{"formula": "orthorhombic Cu2Se2SiTe2Zn", "sg": "Fmm2", "xc": "r2SCAN", "maximum first-shell Cu–neighbour separation r_max [Å]": 2.546}
{"formula": "orthorhombic Cu2GeSTe2", "sg": "Imm2", "xc": "r2SCAN", "maximum first-shell Cu–neighbour separation r_max [Å]": 2.263}
{"formula": "orthorhombic Cu2NiSc3", "sg": "Cmmm", "case": "(001)-plane biaxial strain: +1.5%", "xc": "r2SCAN", "maximum first-shell Cu–neighbour separation r_max [Å]": 2.836, "relative change in the (001) interplanar spacing [%]": -1.516}
{"formula": "orthorhombic Au3Cu5", "sg": "Cmmm", "case": "(001)-plane biaxial strain: -2.4%", "xc": "r2SCAN", "maximum first-shell Cu–neighbour separation r_max [Å]": 2.735, "relative change in the (001) interplanar spacing [%]": 3.455}
{"formula": "monoclinic copper germanium sulfide", "sg": "Cc", "case": "ε_[001] = +0.8%, uniaxial", "xc": "r2SCAN", "maximum first-shell Cu–neighbour separation r_max [Å]": 2.305, "average lateral strain [%]": -0.229}
{"formula": "orthorhombic CuIrTi", "sg": "Cmcm", "case": "at p = 2.5 GPa", "xc": "PBEsol", "maximum first-shell Cu–neighbour separation r_max [Å]": 3.200, "volumetric strain [%]": -1.200}
{"formula": "chalcostibite copper antimony disulfide", "xc": "HSE06", "maximum first-shell Cu–neighbour separation r_max [Å]": 2.337}
{"formula": "monoclinic CuSSe2SnY", "sg": "Cc", "case": "(100)-plane biaxial strain: -1.2%", "xc": "r2SCAN", "maximum first-shell Cu–neighbour separation r_max [Å]": 2.648, "relative change in the (100) interplanar spacing [%]": 0.667}